r²SCAN on HSE06 geometries predicts that Cr on La's site in hexagonal La2O3 in P-3m1 (charge +1, spin 1, about C3v symmetry, nucleus: La with 7 O at 2.33 to 2.69 Å, 3.38 Å from the atom with the most spin, mean of 3 alike) (remark: hardly checked against measurements for such a metal; the isotropic part lacks core polarization) has an isotropic part of the ¹³⁹La hyperfine tensor of 20.8 MHz and a lanthanum-139 axial hyperfine parameter b (with A∥ = a + 2b) of 1.29 MHz.